Simulation summary

A Bi-for-Sc substitution (next to 3 Sb, 2 Sc and 3 Te) in Sc<sub>10</sub>Sb<sub>3</sub>Te<sub>3</sub> (space group #189) (1 out of 20) was studied in mBEEF, where its DOS near E<sub>F</sub> (about ±0.4 eV) equals 0.754 states/eV per atom.

Ca2AuAg (space group Fm-3m) was studied in r²SCAN+SOC, where its DOS near E<sub>F</sub> (about ±0.4 eV) equals 0.569 states/eV per atom.

Within r2SCAN, Fe<sub>2</sub>Co<sub>3</sub>Sb<sub>4</sub> (space group #8) (remark: doubtful: it includes the strain energy of another functional's geometry) is found to have an enthalpy of mixing ΔH<sub>mix</sub> from the I4/m end members Fe<sub>5</sub>Sb<sub>4</sub> and Co<sub>5</sub>Sb<sub>4</sub> of -39.92 meV/atom.

Within mTASK, a neutral Se-on-Te antisite (site 4 of 6) in a sheet of Bi5SbSe3Te6 (30-atom cell) (remark: doubtful) is found to have a conduction band minimum below the vacuum level of 4.1 eV.

SnAsTe<sub>3</sub> (space group #2) was studied in PBEsol, where its DOS near E<sub>F</sub> (about ±0.4 eV) equals 0.366 states/eV per atom.

A Se-for-S substitution (next to 1 Mg and 3 Zn) in MgZn<sub>3</sub>S<sub>2</sub>Te<sub>2</sub> (space group #6) (1 out of 8) was studied in r2SCAN, where its lattice constant a equals 6.704 Å, its lattice parameter b equals 4.102 Å, its cell parameter along the c axis equals 7.264 Å, its average distance from the dopant site to its 4 nearest neighbors equals 2.516 Å and its volumetric strain based on volume per atom equals 0.968 %.

Nb substituting for V (site 2 of 3) in V3RuNi3Si5 (space group R3m) (1 in 9) was studied in PBEsol, where its ΔE<sub>sub</sub> equals -0.1 eV.

Within r2SCAN, a neutral Rb vacancy in Rb2RhF6 (space group P-3m1) (27-atom cell, from the pure elements) is found to have an E<sub>form</sub> of 5.7 eV.